DFT results

When Ga on Si's site next to interstitial Fe in diamond cubic Si (Fd-3m) (charge +1, spin 2, about Cs symmetry, nucleus: Si with 4 Si at 2.36 to 2.40 Å and 1 Fe at 2.89 Å, 2.89 Å from the atom with the most spin, mean of 2 alike) is calculated with r2SCAN on HSE06 geometries (remark: the isotropic part lacks core polarization), the isotropic part of the ²⁹Si hyperfine tensor is -5.55 MHz and the anisotropic part b of the silicon-29 hyperfine interaction (where A∥ = a + 2b) is -0.47 MHz.